Calculated properties

At the r2SCAN level, ordinary Si–O bond in the vicinity of the interface of amorphous Al2O3 on amorphous SiO2 (0.4 Å into the amorphous Al2O3 from interface 1, total charge 0, reaction: among the atoms of Si-O + a free H atom, a step that breaks Al-O, Al-O and Al-O and forms Al-O and O-H) (remark: one path at one site in one model; not checked against measurements) shows an initial-state energy relative to the neutral site and a free H atom of -0.14 eV and a final-state energy relative to the neutral site and a free H atom of 1.08 eV.

At the r2SCAN level, interstitial Ar at the 90° Shockley partial in Si (Fd-3m) (Burgers vector 1/6⟨112⟩, line along ⟨110⟩, glide plane (111), core structure: glide set, with the double-period reconstruction, one defect per 15.4 Å of line) shows a nearest-neighbour distance of Ar in the bulk, charge state 0 of 2.55 Å, a q_Löwdin(Ar), bulk, defect charge 0 of 0.30 e and a defect-induced volume change upon relaxation in the bulk, charge 0 of 25.0 Å3.

According to HSE06, a H interstitial defect paired with substitutional Y on the Zr site in zircon-type ZrSiO4 (charge -1, spin 1/2, about C1 symmetry, nucleus: O with 1 Si at 1.61 Å and 2 Zr at 2.16 to 2.20 Å, 2.16 Å from the atom with the most spin) (remark: this charge is never the stable one) has a principal component of A(¹⁷O) with the smallest absolute value of 1.43 MHz, an intermediate-magnitude principal value of the ¹⁷O hyperfine tensor of 7.45 MHz, a ¹⁷O HFC principal value Aii (greatest in magnitude) of 7.86 MHz and a core-polarization contribution to the ¹⁷O isotropic hyperfine coupling constant of 0.79 MHz.

At the detailed balance with unit sticking on r2SCAN+rVV10//rev-vdW-DF2 level, CHCNH2 adsorbed on Al/Cu-terminated η2-CuAl(001) (axes b < c < a) (remark: the same calculation in rev-vdW-DF2 missed its lab check on binding energies) shows a log10(kd/s⁻¹) for desorption at 200 °C of -9.4, a log10(kd/s⁻¹) for desorption at 300 °C of -4.6 and a log10(kd/s⁻¹) for desorption at 400 °C of -1.2.

According to HSE06 on r2SCAN geometries, an O atom (bonded to 2 In and 2 Ga; 3.16 Å from the defect) at an O vacancy holding one H (charge -1; as H on metal; the missing O was bonded to 2 In and 1 Ga; nearest metals In at 1.6 Å, Ga at 1.8 Å, In at 2.5 Å, Ga at 3.1 Å and Ga at 3.3 Å) in amorphous indium gallium oxide with an atomic In:Ga ratio of 1:2 (remark: such values missed their lab check; a learned potential made the glass; metals trap two of the electrons, and in HSE06 such forms are almost never as stable as charge +1) has a C_Q (e²qQ/h) of ¹⁷O of 2.55 MHz.

According to r2SCAN, InAlP2:Mg (P-4m2, 12.5% of In sites, [Mg] = 1.4×10²¹ cm⁻³) (ordered alloy, neutral dopants in a periodic supercell, undoped r2SCAN lattice parameters, without SOC) (remark: the same calculation in HSE06 missed its lab check) has a hole optical effective mass along c from the rigid bands of the pristine host at equal carrier density of 0.723 m_e and a rigid-band in-plane (⊥ c) optical effective mass of the undoped host at the same hole density of 0.680 m_e.

According to ωB97M-V/SMD//B3LYP-D4, the second transition state in the aqueous cleavage of the Ge-Ge bond of GeH-Ge at a corner of a ten-atom cage cut from germanium and capped with H, as on a (111) face (a cluster model of germanium) by HF (3 further explicit waters, etchant at 1 mol/L, dissociative path; at this point: Ge-F forms) has a WBI of the Ge–Ge bond to the leaving group of 0.14, an IAO charge on the central Ge atom of 0.49 e, an IAO atomic charge on the departing Ge atom of 0.46 e and a Ge-F WBO (bond being formed) of 0.18.

According to HISS, near-interface As vacancy in HfO2/GaAs(110) (7.1 Å deep in GaAs, measured from interface 1 (upper (110) face of GaAs against HfO2), 4 Ga neighbours) (remark: one site in one model; the same calculation in HSE06 missed its lab check) has a Fermi level position above the GaAs VBM where the stable charge state changes between +3 and +1 of 0.10 eV and a Fermi level position above the GaAs VBM where the stable charge state changes between +1 and -1 of 0.93 eV.